Simulation summary

At the PBE0-D3(BJ) on r2SCAN+rVV10 geometries level, one N2 molecule in Si27C18O45H54 model of porous organosilicate glass (SiCOH) with two methyls for every three silicon atoms (at the bottleneck in one periodic cell, closest contact 2.81 Å between N of the gas and H of the glass, opening centred 2.56 Å from the nearest atom of the undisturbed structure) (remark: not checked against measurements; the glass is a bond-switching model; a lower path may be missing; the top is approximate, as no saddle converged) shows a permeation barrier (highest point on the lowest-barrier path through the glass, relative to the free gas) of -0.13 eV and an activation energy for diffusion, from the most stable site to the top of the easiest path through the glass of 0.12 eV.

At the rev-vdW-DF2 on r2SCAN+rVV10 geometries level, one N2 molecule in densified glassy SiO2 (in the ring of 9 Si and 9 O forming one cell's limiting constriction, whose centre lies 2.12 Å from the nearest atom of the undistorted network, shortest contact 2.42 Å for N···O) (remark: not checked against measurements; the glass is a bond-switching model) shows a permeation barrier (highest point on the lowest-barrier path through the glass, relative to the free gas) of 2.09 eV and an activation energy for diffusion, from the most stable site to the top of the easiest path through the glass of 1.97 eV.

At the r2SCAN on r2SCAN+rVV10 geometries level, one H2 molecule in SiOCN (amorphous, 11 at% H, model formula Si40O40N18C10H14) (bottleneck ring of one model cell (8 Si, 2 C, 1 N, 5 O), center-to-nearest-atom distance 2.1 Å in the undisturbed glass, minimum contact distance 2.16 Å (H···O)) (remark: not checked against measurements; the glass is a bond-switching model) shows a permeation barrier (highest point on the lowest-barrier path through the glass, relative to the free gas) of 0.44 eV and an activation energy for diffusion, from the most stable site to the top of the easiest path through the glass of 0.49 eV.

According to r2SCAN on r2SCAN+rVV10 geometries, one NH3 molecule in phosphorus-doped oxide (PSG) with 1 P per 8 Si (Si32P4O74 cell) (in the ring of 7 Si and 7 O forming one cell's limiting constriction, whose centre lies 2.44 Å from the nearest atom of the undistorted network, shortest contact 2.03 Å for H···O) (remark: not checked against measurements; the glass is a bond-switching model) has a permeation barrier (highest point on the lowest-barrier path through the glass, relative to the free gas) of 0.37 eV and an activation energy for diffusion, from the most stable site to the top of the easiest path through the glass of 0.93 eV.